Computed values

r2SCAN+rVV10 gives a homoepitaxial Ru adatom on Ru(0001) under 1.5% biaxial compressive strain (remark: functionals disagree on its spin) a minimum adatom–Ru distance in the ground-state adsorption geometry of 2.40 Å, a vertical adatom height in the most favourable adsorption site, referenced to the clean surface's outermost atom of 1.81 Å, a Bader charge in the ground-state adsorption site of 0.01 e, an adatom spin moment magnitude (Hirshfeld) at the preferred adsorption site of 1.47 Bohr magnetons and an E$_{hcp}$ − E$_{fcc}$ of -0.320 eV.